Computed values

Q: What does r2SCAN+rVV10//rev-vdW-DF2 give for the surface reaction Al(acac)I2(ads) → AlI2(ads) + acac(ads) on NiAl(110) with Al/Ni termination (acac: acetylacetonate) (remark: the same calculation in rev-vdW-DF2 missed its lab check; the path may rise further; only an estimate, as no saddle converged; further bonds break past the saddle)?
A: The activation barrier from the adsorbed reactant is 0.61 eV and the energy of the transition state relative to the gas-phase reactant is -0.74 eV.

Task: estimate the r2SCAN+rVV10 result for the 180° domain wall on (10-10) in wurtzite AgI (the zigzag inversion boundary IDB*, at +3% biaxial strain across the polar axis) (remark: not checked against measurements; small changes of the gap are unreliable).
Answer: calculated band gap (of a single domain, on the supercell's k-mesh) 1.82 eV, calculated band gap (with the walls, on the supercell's k-mesh) 1.79 eV, valence band edge relative to a single domain's -0.03 eV and conduction band edge relative to a single domain's -0.06 eV